Simulation summary

Task: estimate the r²SCAN+rVV10 result for C₁₆H₁₂FNO₂S [P-1, no. 2].
Answer: occupation n_2p per C atom 2.8, DOS-weighted average of E − E_VBM over occupied C 2p states -4.64 eV, occupation n_1s per H atom 0.7, DOS-weighted average of E − E_VBM over occupied H 1s states -5.83 eV, occupation n_2p per O atom 4.7 and DOS-weighted average of E − E_VBM over occupied O 2p states -4.43 eV

Task: estimate the DFT (r2SCAN) result for the lanthanum nickel iridium germanide LaNiIrGe₂ [P4/nmm, no. 129].
Answer: occupation n_5d per La atom 2.2, centroid of the occupied La 5d PDOS (E_F = 0) -3.01 eV, occupation n_4f per La atom 0.2, centroid of the occupied La 4f PDOS (E_F = 0) -2.05 eV, occupation n_3d per Ni atom 8.9 and centroid of the occupied Ni 3d PDOS (E_F = 0) -2.09 eV

Task: estimate the r²SCAN+rVV10 result for C₈H₁₁Cl₂NPtSe [P-1, no. 2].
Answer: occupation n_2p per N atom 3.9, DOS-weighted average of E − E_VBM over occupied N 2p states -6.73 eV, occupation n_1s per H atom 0.6, DOS-weighted average of E − E_VBM over occupied H 1s states -6.16 eV, occupation n_5d per Pt atom 8.6 and DOS-weighted average of E − E_VBM over occupied Pt 5d states -1.79 eV

Q: What does r²SCAN+rVV10 give for the potassium calcium tin bromide K₂CaSnBr₆ [R3, no. 146]?
A: The occupation n_3p per K atom is 6.0, the DOS-weighted average of E − E_VBM over occupied K 3p states is -12.69 eV, the occupation n_5s per Sn atom is 2.0, the DOS-weighted average of E − E_VBM over occupied Sn 5s states is -4.70 eV, the occupation n_5p per Sn atom is 1.4 and the occupation n_4p per Br atom is 5.6.

Task: estimate the DFT (r2SCAN) result for Zr2Rh2Ag [P4/mbm].
Answer: occupation n_4d per Zr atom 2.9, centroid of the occupied Zr 4d PDOS (E_F = 0) -2.62 eV, occupation n_4d per Rh atom 8.3, centroid of the occupied Rh 4d PDOS (E_F = 0) -2.89 eV, occupation n_4d per Ag atom 9.8 and centroid of the occupied Ag 4d PDOS (E_F = 0) -4.92 eV

Q: What does DFT (r2SCAN) give for Nb₃PSe₃ [P6₃/m, no. 176]?
A: The occupation n_4d per Nb atom is 4.3, the centroid of the occupied Nb 4d PDOS (E_F = 0) is -3.02 eV, the occupation n_3p per P atom is 3.6, the centroid of the occupied P 3p PDOS (E_F = 0) is -4.13 eV, the occupation n_4p per Se atom is 4.3 and the centroid of the occupied Se 4p PDOS (E_F = 0) is -3.92 eV.

Task: estimate the DFT (r2SCAN) result for the magnesium nitride Mg₃N₂ [P6₃/mmc, no. 194].
Answer: occupation n_2p per N atom 5.1 and DOS-weighted average of E − E_VBM over occupied N 2p states -1.56 eV

Task: estimate the DFT (r2SCAN) result for BCNiY [P4/nmm, no. 129].
Answer: occupation n_4d per Y atom 1.9, occupation n_3d per Ni atom 8.8, centroid of the occupied Ni 3d PDOS (E_F = 0) -2.36 eV, occupation n_2p per B atom 2.6, occupation n_2p per C atom 3.3 and centroid of the occupied C 2p PDOS (E_F = 0) -2.87 eV

Task: estimate the r²SCAN+U result for Y₃Cu₂CmO₈ [P4mm, no. 99].
Answer: per-atom curium 5f orbital population (occupied states) 7.1, centroid of the occupied Cm 5f PDOS (VBM set to zero) -1.09 eV, occupation n_2p per O atom 5.0 and DOS-weighted average of E − E_VBM over occupied O 2p states -3.07 eV

Task: estimate the r²SCAN+U result for AgNi(SO4)2 [P-1].
Answer: occupation n_2p per O atom 4.9 and DOS-weighted average of E − E_VBM over occupied O 2p states -3.33 eV

Task: estimate the DFT (r2SCAN) result for intermetallic La₂PtAuZn₄ [Amm2, no. 38].
Answer: occupation n_5d per La atom 2.7, centroid of the occupied La 5d PDOS (E_F = 0) -2.55 eV, occupation n_4f per La atom 0.2, centroid of the occupied La 4f PDOS (E_F = 0) -1.84 eV, occupation n_5d per Pt atom 9.1 and centroid of the occupied Pt 5d PDOS (E_F = 0) -3.32 eV

Task: estimate the r²SCAN+rVV10 result for the thallium lead indium chloride TlPb₂InCl₈ [P2/m, no. 10].
Answer: occupation n_6s per Tl atom 2.0, DOS-weighted average of E − E_VBM over occupied Tl 6s states -2.72 eV, occupation n_6p per Tl atom 0.7, occupation n_6s per Pb atom 2.0, DOS-weighted average of E − E_VBM over occupied Pb 6s states -6.35 eV and occupation n_6p per Pb atom 1.2

Q: What does r²SCAN+U give for the barium calcium chromium oxide Ba₂CaCr₂O₆ [I4/mmm, no. 139]?
A: The occupation n_5p per Ba atom is 5.8, the DOS-weighted average of E − E_VBM over occupied Ba 5p states is -11.76 eV, the occupation n_3d per Cr atom is 4.2, the DOS-weighted average of E − E_VBM over occupied Cr 3d states is -2.53 eV, the occupation n_2p per O atom is 5.2 and the DOS-weighted average of E − E_VBM over occupied O 2p states is -3.07 eV.

Q: What does DFT (r2SCAN) give for intermetallic Zn₁₂In [I4/mmm, no. 139]?
A: The occupation n_3d per Zn atom is 10, the centroid of the occupied Zn 3d PDOS (E_F = 0) is -7.93 eV, the occupation n_5s per In atom is 1.8, the centroid of the occupied In 5s PDOS (E_F = 0) is -5.10 eV, the occupation n_5p per In atom is 3.0 and the centroid of the occupied In 5p PDOS (E_F = 0) is -3.77 eV.

Q: What does DFT (r2SCAN) give for the vanadium manganese germanide V₆MnGe [Pm-3, no. 200]?
A: The occupation n_3d per V atom is 4.0, the centroid of the occupied V 3d PDOS (E_F = 0) is -1.74 eV, the occupation n_3d per Mn atom is 5.8, the centroid of the occupied Mn 3d PDOS (E_F = 0) is -2.40 eV, the occupation n_4s per Ge atom is 1.4 and the centroid of the occupied Ge 4s PDOS (E_F = 0) is -9.90 eV.

Q: What does r²SCAN+rVV10 give for the palladium chromium telluride PdCr₃Te₈ [R-3m, no. 166]?
A: The occupation n_5p per Te atom is 4.2 and the centroid of the occupied Te 5p PDOS (E_F = 0) is -2.54 eV.

Task: estimate the DFT (r2SCAN) result for intermetallic ZrAuZn [P-6m2, no. 187].
Answer: occupation n_4d per Zr atom 3.4, centroid of the occupied Zr 4d PDOS (E_F = 0) -2.16 eV, occupation n_5d per Au atom 9.6, centroid of the occupied Au 5d PDOS (E_F = 0) -5.25 eV, occupation n_3d per Zn atom 9.9 and centroid of the occupied Zn 3d PDOS (E_F = 0) -7.53 eV

Task: estimate the DFT (r2SCAN) result for N₂SiSr [Pna2₁, no. 33].
Answer: occupation n_3p per Si atom 1.2, DOS-weighted average of E − E_VBM over occupied Si 3p states -4.62 eV, occupation n_2p per N atom 4.7 and DOS-weighted average of E − E_VBM over occupied N 2p states -2.56 eV

Task: estimate the r²SCAN+rVV10 result for C8H7N3O2 [P-1].
Answer: occupation n_2p per C atom 2.6, DOS-weighted average of E − E_VBM over occupied C 2p states -5.36 eV, occupation n_1s per H atom 0.7, DOS-weighted average of E − E_VBM over occupied H 1s states -5.73 eV, occupation n_2p per O atom 4.4 and DOS-weighted average of E − E_VBM over occupied O 2p states -4.70 eV

Q: What does DFT (r2SCAN) give for Sc2AgAu2 [P4/mbm]?
A: The occupation n_3d per Sc atom is 1.9, the centroid of the occupied Sc 3d PDOS (E_F = 0) is -2.32 eV, the occupation n_4d per Ag atom is 9.8, the centroid of the occupied Ag 4d PDOS (E_F = 0) is -4.60 eV, the occupation n_5d per Au atom is 9.6 and the centroid of the occupied Au 5d PDOS (E_F = 0) is -5.35 eV.

Q: What does DFT (r2SCAN) give for intermetallic La₃Zn₂In₂ [C2/m, no. 12]?
A: The occupation n_5s per In atom is 1.2, the centroid of the occupied In 5s PDOS (E_F = 0) is -5.31 eV, the occupation n_5p per In atom is 2.2 and the centroid of the occupied In 5p PDOS (E_F = 0) is -1.49 eV.

Q: What does DFT (r2SCAN) give for intermetallic HfZrRh [Cmcm, no. 63]?
A: The occupation n_5d per Hf atom is 2.9, the centroid of the occupied Hf 5d PDOS (E_F = 0) is -1.95 eV, the occupation n_4d per Zr atom is 3.1, the centroid of the occupied Zr 4d PDOS (E_F = 0) is -1.90 eV, the occupation n_4d per Rh atom is 8.3 and the centroid of the occupied Rh 4d PDOS (E_F = 0) is -3.10 eV.

Q: What does DFT (r2SCAN) give for the lanthanum gallium nitride LaGaN [Cmcm, no. 63]?
A: The occupation n_4p per Ga atom is 1.8, the centroid of the occupied Ga 4p PDOS (E_F = 0) is -3.29 eV, the occupation n_2p per N atom is 4.0 and the centroid of the occupied N 2p PDOS (E_F = 0) is -3.51 eV.

Q: What does r²SCAN+rVV10 give for C₁₂H₁₉BO₃ [P-1, no. 2]?
A: The occupation n_2p per C atom is 3.0, the DOS-weighted average of E − E_VBM over occupied C 2p states is -4.41 eV, the occupation n_1s per H atom is 0.7, the DOS-weighted average of E − E_VBM over occupied H 1s states is -5.04 eV, the occupation n_2p per B atom is 1.3 and the DOS-weighted average of E − E_VBM over occupied B 2p states is -5.32 eV.

Task: estimate the DFT (r2SCAN) result for the scandium niobium aluminum carbide Sc₂Nb₄Al₃C₃ [C2/c, no. 15].
Answer: occupation n_3d per Sc atom 1.7, centroid of the occupied Sc 3d PDOS (E_F = 0) -2.35 eV, occupation n_4d per Nb atom 4.1, centroid of the occupied Nb 4d PDOS (E_F = 0) -3.06 eV, occupation n_3p per Al atom 2.4 and centroid of the occupied Al 3p PDOS (E_F = 0) -3.00 eV

Q: What does DFT (r2SCAN) give for intermetallic Ba₂Ag₄ZnIn₃ [P-4m2, no. 115]?
A: The occupation n_5s per In atom is 1.6, the centroid of the occupied In 5s PDOS (E_F = 0) is -5.43 eV, the occupation n_5p per In atom is 2.7 and the centroid of the occupied In 5p PDOS (E_F = 0) is -1.98 eV.

Q: What does DFT (r2SCAN) give for the thulium iron germanide Tm₃Fe₄Ge₄ [Immm, no. 71]?
A: The occupation n_5d per Tm atom is 2.3, the centroid of the occupied Tm 5d PDOS (E_F = 0) is -2.85 eV, the occupation n_3d per Fe atom is 6.7, the centroid of the occupied Fe 3d PDOS (E_F = 0) is -2.64 eV, the occupation n_4s per Ge atom is 1.4 and the centroid of the occupied Ge 4s PDOS (E_F = 0) is -9.24 eV.

Q: What does DFT (r2SCAN) give for Al₂FeNiRh₂Ti₂ [P-4m2, no. 115]?
A: The occupation n_3d per Ti atom is 2.8, the centroid of the occupied Ti 3d PDOS (E_F = 0) is -2.68 eV, the occupation n_3d per Fe atom is 7.0, the centroid of the occupied Fe 3d PDOS (E_F = 0) is -1.76 eV, the occupation n_3d per Ni atom is 8.9 and the centroid of the occupied Ni 3d PDOS (E_F = 0) is -2.32 eV.

Task: estimate the DFT (r2SCAN) result for Ca8In [I4/mmm].
Answer: occupation n_5s per In atom 1.7, centroid of the occupied In 5s PDOS (E_F = 0) -4.97 eV, occupation n_5p per In atom 3.9 and centroid of the occupied In 5p PDOS (E_F = 0) -1.09 eV

Task: estimate the DFT (r2SCAN) result for the lanthanum ruthenium silicide La₂Ru₃Si₅ [P4/mnc, no. 128].
Answer: occupation n_3p per Si atom 2.7 and centroid of the occupied Si 3p PDOS (E_F = 0) -3.68 eV

Q: What does r²SCAN+U give for TlMgNpCl6 [P-31c]?
A: The occupation n_3p per Cl atom is 5.5 and the DOS-weighted average of E − E_VBM over occupied Cl 3p states is -3.08 eV.

Q: What does DFT (r2SCAN) give for intermetallic MgNbNi₂ [P4/mmm, no. 123]?
A: The occupation n_4d per Nb atom is 4.4, the centroid of the occupied Nb 4d PDOS (E_F = 0) is -2.48 eV, the occupation n_3d per Ni atom is 8.9 and the centroid of the occupied Ni 3d PDOS (E_F = 0) is -2.02 eV.